Computed values

## clean (100) surface of TiN, reaction [C8H17S]* + MoO2Cl2 → Cl* + [C8H17S]MoO2Cl* at a full inhibitor layer of 1-octanethiol (bound by OctSH → C8H17S* + ½ H2; 5.6 per nm²), less one molecule per cell,, in-plane cell area 1.78 nm², pressure of the gas 10 Pa
transition-state theory on r2SCAN+rVV10 results
remark: not checked against measurements; from a constrained structure, not a true saddle; in the adsorbed product the ligand only bridges to the surface; other bonds change too; the reference layer relaxed to a lower form; the top may be a constrained point on the way into the layer; the top of the way in, as none of the reaction's own was located; with estimated vibrations
log10(net TOF / s⁻¹) at 250 °C, without competing reactions: -1.3
log10(net TOF / s⁻¹) at 400 °C, without competing reactions: -1.1
log10(net TOF / s⁻¹) at 550 °C, without competing reactions: -1.0

## amorphous SiO2 with 4.1×10¹⁴ OH/cm², reaction RuCpEt(CO)2 → Ru(C5H5)Et(CO)* + CO (RuCpEt(CO)2 = dicarbonyl(cyclopentadienyl)(ethyl)ruthenium) at a full inhibitor layer of acetic acid (bound by AcOH + OH* → C2H3O2* + H2O; 3.4 per nm²), in-plane cell area 1.45 nm², pressure of the gas 10 Pa
transition-state theory on optB88-vdW//r2SCAN+rVV10 results
remark: not checked against measurements; an unconfirmed saddle; one patch of a glass that a learned potential made; the separated products may be too high; the slab has a lower form; with estimated vibrations
log10(net TOF / s⁻¹) at 150 °C, without competing reactions: -17.2
log10(net TOF / s⁻¹) at 250 °C, without competing reactions: -14.1
log10(net TOF / s⁻¹) at 350 °C, without competing reactions: -11.9

## amorphous HfO2 with 6.7×10¹⁴ OH/cm², reaction Hf(NMe2)4 → HfC8H24N4(H)* (in which the surface's O-H bond parts, with what it took from the surface in brackets; Hf(NMe2)4 = tetrakis(dimethylamido)hafnium) at a full inhibitor layer of benzoic acid (bound by PhCOOH + OH* → C7H5O2* + H2O; 5.0 per nm²), in-plane cell area 1.19 nm², pressure of the gas 10 Pa
transition-state theory on HSE06-D3(BJ)//r2SCAN+rVV10 results
remark: not checked against measurements; a surface atom is drawn up, over an unknown barrier; from a constrained structure, not a true saddle; one patch of a glass that a learned potential made; the final products' energy is unknown; with estimated vibrations
log10(net TOF / s⁻¹) at 150 °C, without competing reactions: -46.1
log10(net TOF / s⁻¹) at 250 °C, without competing reactions: -38.3
log10(net TOF / s⁻¹) at 350 °C, without competing reactions: -33.0

## clean Cu(110) surface, reaction Ru(EtCp)2 → C14H17Ru* + H* (by C-H scission; Ru(EtCp)2 = bis(ethylcyclopentadienyl)ruthenium), in-plane cell area 1.08 nm², pressure of the gas 10 Pa
transition-state theory on r2SCAN+rVV10 results
remark: this method missed its lab check on sticking probabilities; assumes that the H is carried off; crowded by its periodic images
log10(net TOF / s⁻¹) at 150 °C, without competing reactions: 3.6
log10(net TOF / s⁻¹) at 250 °C, without competing reactions: 4.0
log10(net TOF / s⁻¹) at 350 °C, without competing reactions: 3.6
log10(net TOF / s⁻¹) at 450 °C, without competing reactions: 3.2

## clean W(110) surface, reaction Mo(C6H6)2 → C12H11Mo* + H* (by C-H scission) at a full inhibitor layer of aniline (bound by aniline → C6H6N* + ½ H2; 2.7 per nm²), in-plane cell area 1.48 nm², pressure of the gas 10 Pa
transition-state theory on r2SCAN+rVV10 results
remark: not checked against measurements; a structure isn't fully relaxed; assumes that the H is carried off; the inhibitors move aside, over an unknown barrier; with estimated vibrations
log10(net TOF / s⁻¹) at 150 °C, without competing reactions: -2.5
log10(net TOF / s⁻¹) at 250 °C, without competing reactions: -2.1
log10(net TOF / s⁻¹) at 350 °C, without competing reactions: -1.9